Computed values

Formula, Space group, System, Method, Remark, Result
BaS, Pm-3m, -, LDA, -, electron effective mass 0.35 m_0
Mn2GeAl, P4/mmm, -, PBEsol, -, E_f -0.1 eV/atom
CdCa, Pnma, -, HSE06, -, "near-Fermi-level density of states (DOS, window half-width ≈ 0.2 eV) 0.619 states/eV per atom"
Fe2NpSi2, I4/mmm, +4.5% biaxial strain in the (001) plane, r²SCAN, doubtful: the cell isn't fully relaxed, mean atomic volume 17 Å^3/atom